DFT results

Formula	Symmetry	Case	Method	Remark	Result
Zr2Rh6B	Fm-3m	-	PET-MAD-S 1.6 (machine-learned potential)	without LO-TO splitting	highest phonon wavenumber at q = 0 (without LO–TO splitting) 600 cm^-1
B4PBiSb2	R3m	-	RPA@r2SCAN	-	enthalpy of formation 0.31 eV/atom
Sn3Se4Te2	P-3m1	-0.8% uniaxial strain along [11-20]	HSE06+D3(BJ)	-	V/N 26.2 Å^3/atom
MgCd2HgS4	I-42m	+1% equibiaxial strain in (001), other strain components zero	HSE06 hybrid DFT	-	calculated band-gap energy 2.10 eV
Cd3ZnSe3Te	Pm	-	r2SCAN meta-GGA	without LO-TO splitting	highest phonon wavenumber at q = 0 (without LO–TO splitting) 207 cm^-1
V2S3 (divanadium trisulfide)	R-3c	pressure: 4 GPa	GGA-PBEsol	-	V/N 14.5 Å^3/atom
SnGe4S2Se3	R3m	-	DFT-LDA	-	calculated lowest direct band-gap energy E_dir 0.287 eV
TaAu5	P-62m	-	GGA-PBEsol	-	enthalpy of formation -0.06 eV/atom
Hf4Au4InGa3	P-43m	pressure: 4 GPa	HSE06 hybrid DFT	-	V/N 20.1 Å^3/atom
Mg5ZnS2Te4	Cm	-	HISS	-	electron effective mass m* 0.23 m0
La2SeSO6Cl2	Pm	-	DFT-LDA	doubtful	electron effective mass m* 2.08 m0
MgBeHg2Te4	I-42m	-	GGA-PBEsol	-	elastic modulus C13 36.63 GPa; elastic modulus C33 53.77 GPa; elastic modulus C44 23.66 GPa; ν (Hill average) 0.329; longitudinal acoustic velocity (polycrystalline average) 3.228 km s⁻¹; v_t (polycrystal) 1.630 km s⁻¹